Crystal  Symmetry  Case  Functional  Remark  Result
RhSi (rhodium silicide)  Pnma  chlorine interstitial defect  DFT-r2SCAN  a host atom left its site as it relaxed; may depend on the cell's size  relaxation volume in a 192-site supercell 23.6 Å³; minimum interatomic distance between the defect atom and Si 2.13 Å; Bader charge of the Cl defect atom -0.67 e
single Fe atom adsorbed on Mo(110)  -  -  DFT-PBEsol  the same calculation in r2SCAN+rVV10 missed its lab check on barriers  hopping barrier along the easiest diffusion direction 0.462 eV
elementary step CH₃CO* + * → CH₃C* + O* on Ru(0001)  -  -  optB88-vdW//rev-vdW-DF2  the same calculation in rev-vdW-DF2 missed its lab check  forward activation barrier from the adsorbed reactant 0.85 eV
bare (110)-oriented tantalum surface  -  ordered monolayer of the thiol C10H5F17S (R-SH → RS* + ½ H2, R = 1H,1H,2H,2H-perfluorodecyl), molecular coverage 3.72 nm⁻², 2 per periodic cell  rev-vdW-DF2  -  count of tail torsion angles in the gauche state 1 per cell; mean count of surface attachment bonds 4 per molecule; avg. bond length, adsorbate S to substrate Ta 2.59 Å